1. BiGaSe$_2$Te (P3m1, no. 156): LDA volume 25.6 Å³/atom